{"compound": "ZrSi2CGe2", "space_group": "Imm2", "system": "-3% (100) biaxial strain", "method": "HISS", "density of states N(E) averaged over approximately EF ± 0.2 eV [states/eV per atom]": 0.111, "mean in-plane normal stress in the tension-positive convention [GPa]": -6.798}
{"compound": "YZnMgSi2", "space_group": "Pmmm", "method": "AM05", "remark": "doubtful: it includes the strain energy of another functional's geometry", "mixing energy relative to Mg2YSi2 and Zn2YSi2 in the P4/mmm structure [meV per atom]": -14.72}
{"compound": "Zn2Ag2Y", "space_group": "I4/mmm", "system": "+1.2% (110) biaxial strain", "method": "HSEsol", "atomic volume [A^3/atom]": 19.2}
{"compound": "Si3Ge2Sn", "space_group": "I-4m2", "system": "+2.4% uniaxial strain parallel to [001]", "method": "HSE06", "calculated VBM–CBM gap [eV]": 0.76}
{"compound": "InAl4P5", "space_group": "Cm", "method": "PBEsol", "remark": "doubtful", "average electron effective mass [m₀]": 0.34}
{"compound": "Al3Pd2Y", "space_group": "P6/mmm", "method": "PBEsol", "wavenumber of the lowest-lying optical phonon at the Brillouin zone centre (negative if imaginary) [1/cm]": 113.1, "ρph(300 K) in the ab plane [uOhm cm]": 19.68, "phonon-limited electrical resistivity ρc at 300 K [uOhm cm]": 11.32, "λ": 0.424, "electron mean free path λ (300 K) [nm]": 9.815}
{"compound": "C40 TaGe2", "method": "PBEsol", "wavenumber of the lowest-lying optical phonon at the Brillouin zone centre (negative if imaginary) [1/cm]": 76.73}
{"compound": "scheelite-type VLuO4", "system": "-1% (110) biaxial strain", "method": "PBEsol", "static dielectric constant": 16.9}